Simulation summary

TM predicts that tantalum titanium molybdenum silicide (Ta2TiMoSi4) (space group #25) has a density of states within about 0.2 eV of the Fermi level of 0.419 states/eV per atom.
SOGGA predicts that Y2FeC (space group Immm) (+0.5% biaxial strain in the (001) plane) has a density of states within about 0.2 eV of the Fermi level of 0.808 states/eV per atom, a mean Fermi velocity of 2.869 10⁵ m/s, a spin polarisation near the Fermi level of 5.45 %, a largest spin moment on one atom of 0.923 μB, an energy relative to the unstrained cell of 0.673 meV/atom and a mean in-plane stress, positive in tension of 1.075 GPa.
r²SCAN gives Ag2TlSe2 (space group I4/mmm) (on the lattice of Cu2TlSe2) a density of states within about 0.2 eV of the Fermi level of 0.539 states/eV per atom.
GGA-PBEsol predicts that plutonium platinum silicide (PuPt2Si2) (space group #129) (+1% biaxial strain in the (001) plane) (remark: not the ground state) has a density of states within about 0.2 eV of the Fermi level of 2.222 states/eV per atom, a spin polarisation near the Fermi level of 78.99 %, a largest spin moment on one atom of 4.945 μB, an energy relative to the unstrained cell of 1.779 meV/atom and a mean in-plane stress, positive in tension of 1.641 GPa.
r²SCAN gives BaIn4Sb2 (space group C2/m) (+2.25% shear strain between [001] and [010]) a density of states within about 0.2 eV of the Fermi level of 0.259 states/eV per atom.
TPSS gives Pt2AuSn4 (space group R-3m) (+3% biaxial strain in the (0001) plane) a density of states within about 0.2 eV of the Fermi level of 0.347 states/eV per atom.
GGA-PBEsol gives zirconium tantalum chromium nitride (ZrTa3CrN5) (space group #160) (remark: doubtful: two programs disagree under PBEsol) a density of states within about 0.2 eV of the Fermi level of 0.413 states/eV per atom and a largest spin moment on one atom of 1.963 μB.
HSE predicts that palladium tin antimonide (Pd4SnSb) (space group #99) has a density of states within about 0.2 eV of the Fermi level of 0.339 states/eV per atom.
optPBE-vdW predicts that In2GeSTe2 (space group #156) has a density of states within about 0.2 eV of the Fermi level of 0.249 states/eV per atom.
HSE predicts that ZrTi2N3 (space group I4/mmm) (-2.25% uniaxial strain along [110]) has a density of states within about 0.2 eV of the Fermi level of 0.284 states/eV per atom.
GGA-PBEsol predicts that GeSi8C (space group #160) (on the lattice of SnSi8C) (remark: doubtful) has a density of states within about 0.2 eV of the Fermi level of 0.080 states/eV per atom.
r²SCAN+rVV10 predicts that ScMoN2 (space group R-3m) has a density of states within about 0.2 eV of the Fermi level of 0.354 states/eV per atom and a mean Fermi velocity of 5.395 10⁵ m/s.
TASK predicts that kotulskite (PdTe) (space group P63/mmc) (+3.38% shear strain between [1-100] and [0001]) has a density of states within about 0.2 eV of the Fermi level of 0.479 states/eV per atom and a mean Fermi velocity of 6.120 10⁵ m/s.
r²SCAN+rVV10 predicts that tantalum sulfide (TaS2) (space group #166) has a density of states within about 0.2 eV of the Fermi level of 0.505 states/eV per atom.
r²SCAN predicts that lithium nickel arsenide (LiNi2As2) (space group #139) has a density of states within about 0.2 eV of the Fermi level of 0.543 states/eV per atom.
TASK gives Re2SSeTe2 (space group #156) (on the lattice of W2SSeTe2) a density of states within about 0.2 eV of the Fermi level of 0.802 states/eV per atom.